First-principles data

| formula | space group | case | measured | method | remark | result |
|---|---|---|---|---|---|---|
| tetragonal Fe5PtPd4 | P4/mmm | Li-on-Pd substitution (Li_Pd) (site 1 of 2), dopant: Li, 25% | - | HSEsol | - | DOS near E_F (about ±0.4 eV) 0.455 states/eV per atom; spin polarization P close to the Fermi level -52.80 %; total spin moment m_s of the cell 17.45 Bohr magnetons; highest spin moment of any atom 3.464 Bohr magnetons |
| trigonal ordered Mg0.25Zn0.75Te (11-20) | P3m1 | 4.3 Å thick layer | - | r²SCAN | - | VBM depth below vacuum 5.97 eV |
| Ti2FeAl3 | P63/mmc | Mn substituting for Fe, 25% Mn | - | LDA | doubtful | total spin moment m_s of the cell 0.000 Bohr magnetons |
| orthorhombic MoCo2 (001) | Cmcm | 6.1 Å thick layer | - | GGA-PBEsol | - | surface energy 3.00 J m-2 |
| BiIO4 | Pca21 | - | - | r2SCAN+D3(BJ) | - | enthalpy of formation -0.89 eV/atom |
| orthorhombic KNa2P (010) | Pmmn | 12.8 Å thick layer | - | r²SCAN | - | VBM depth below vacuum 2.65 eV |
| L12 TaCo3 | - | Li-on-Co substitution (Li_Co), substituted fraction x = 1/24 | - | BLYP | - | DOS near E_F (about ±0.4 eV) 1.034 states/eV per atom |
| tetragonal TiCo8 (100) | I4/mmm | 11.2 Å thick layer | - | r²SCAN | doubtful | surface energy 2.80 J m-2 |
| orthorhombic CaAuAl2 (001) | Cmcm | 14.0 Å thick layer | - | GGA-PBEsol | - | vacuum work function 4.10 eV |
| hexagonal Eu | P63/mmc | - | Eu (Im-3m): ordered moment 5.9 μB (for Eu, average atomic moment, neutron diffraction) | PBEsol+SOC | - | DOS near E_F (about ±0.2 eV) 2.857 states/eV per atom; highest spin moment of any atom 6.692 Bohr magnetons; largest magnitude of the atomic orbital moment μ_L 0.281 Bohr magnetons |
| HfNi4Si2 | P42/mnm | neutral Ni vacancy, 28-atom cell, from the pure elements | - | r2SCAN+rVV10 | doubtful: it includes the strain energy of another functional's geometry | ΔE_f 1.91 eV |
| tetragonal Ni8In2Bi | P4/mmm | neutral Ni-on-In antisite (Ni_In), relative to the pure elements, supercell of 44 atoms | - | MACE-MPA-0 (machine-learned potential) | - | ΔE_f 0.60 eV |
| ScGa3Al3N7 | Cm | - | - | r²SCAN | - | length of lattice vector a 10.55 Å; b-axis length 3.177 Å; cell parameter along the c axis 9.556 Å; D_calc 4.512 g/cm3; mean nearest-neighbor separation 1.916 Å; β angle of the conventional unit cell 95.47 deg |
| V5Mn6Ge | Cmmm | (010) surface, 12.0 Å film | - | r2SCAN+rVV10 | doubtful | DOS near E_F (about ±0.2 eV) 0.543 states/eV per atom; spin polarization P close to the Fermi level -1.50 %; highest spin moment of any atom 3.556 Bohr magnetons |
| trigonal Zr2C | P-3m1 | Ti-on-Zr substitution (Ti_Zr), dopant: Ti, 25% | - | rSCAN | - | DOS near E_F (about ±0.4 eV) 0.769 states/eV per atom |
| trigonal Zr2Sn3S5Se5 | P3m1 | Cl-on-S substitution (Cl_S) (site 3 of 5), substituted fraction x = 1/15 | - | r2SCAN+D3(BJ)-ATM | - | substitutional energy -0.22 eV |
| tetragonal ordered Hf0.5Ti0.5C | P4/nmm | - | - | r²SCAN | - | length of lattice vector a 3.191 Å; cell parameter along the c axis 8.957 Å |
| A15 Cr3Ge | - | Cu-on-Ge substitution (Cu_Ge), substituted fraction x = 1/8 | - | r²SCAN | - | length of lattice vector a 4.539 Å; ⟨d⟩ from the doped site to its 12 NNs 2.517 Å; relative variation of the volume per atom -0.478 % |
| tetragonal Ti4N3 (100) | I4/mmm | 8.4 Å thick layer | - | r²SCAN | - | DOS near E_F (about ±0.2 eV) 0.612 states/eV per atom |
| orthorhombic HfRh6Al5 (010) | Cmmm | 6.3 Å thick layer | - | SevenNet-0 (machine-learned potential) | - | surface energy 1.71 J m-2 |
| tetragonal Zr4Ag (001) | I4/mmm | 10.6 Å thick layer | - | r²SCAN | doubtful: it includes the strain energy of another functional's geometry | surface energy 1.41 J m-2 |
| tetragonal ordered In0.2Al0.8P | I-4 | - | - | PET-OMat-S (machine-learned potential) | - | cell volume per atom 21.8 Å3/atom |
| triclinic Ag3SbF12 | P-1 | O-on-F substitution (O_F) (site 2 of 6), substituted fraction x = 1/24 | - | SevenNet-l3i5 (machine-learned potential) | - | substitutional energy 2.73 eV |
| HfRuRhIn | F-43m | Ga substituting for In, 1 in 8 | - | GGA-PBEsol | - | DOS near E_F (about ±0.4 eV) 0.186 states/eV per atom |
| triclinic Pd8Al7Ir | P1 | far configuration | - | GGA-PBEsol | doubtful: the average over energy may be far from the value at the Fermi level itself, and can even change the other way | DOS near E_F (about ±0.4 eV) 0.409 states/eV per atom |
| monoclinic Pb4Cd2S3Se3 | C2/m | - | - | PET-OMat-S (machine-learned potential) | - | Voigt–Reuss–Hill shear modulus 21.23 GPa; E_VRH 56.05 GPa; polycrystalline Poisson's ratio ν (Hill average) 0.320; polycrystalline P-wave velocity 3.324 km/s; transverse elastic wave velocity in the polycrystal 1.710 km/s; elastic-constant Debye temperature T_D 191.4 K |
| orthorhombic Cu2HgSnS4 (010) | Pmn21 | 13.4 Å thick layer | - | optB88-vdW | - | surface energy 0.51 J m-2 |
| tetragonal Pt4Ni5 (100) | I4/mmm | 15.6 Å thick layer | - | HSEsol | doubtful: it includes the strain energy of another functional's geometry | surface energy 1.71 J m-2 |
| PtV2S6 | - | W-on-vanadium substitution (W_V) in a sheet, substituted fraction x = 1/6 | - | vdW-DF2 | - | vacuum work function 5.56 eV |
| rhombohedral ordered HfAs0.5P0.5 | R3m | Zr-on-Hf substitution (Zr_Hf) (site 2 of 2), substituted fraction x = 1/26 | - | optB86b-vdW | doubtful: it includes the strain energy of another functional's geometry | substitutional energy -0.33 eV |
| CaBe2Ge2-type ThCo2P2 | - | Sb-on-P substitution (Sb_P) (4-fold site), substituted fraction x = 1/12 | - | r2SCAN+rVV10 | doubtful: it includes the strain energy of another functional's geometry | substitutional energy 2.50 eV |
| Rh5Ge7 | I4mm | As substituting for Ge (site 1 of 3), 1 in 21 | - | r²SCAN | - | DOS near E_F (about ±0.4 eV) 0.362 states/eV per atom |